DFT results

crystal	symmetry	case	method	remark	top optical phonon [cm⁻¹]
In2 N5 Sc3	R$\bar{3}$m, No. 166	+1.5% equibiaxial strain in (0001)	MACE-MPA-0+D3(BJ) (machine-learned potential)	without LO-TO splitting	552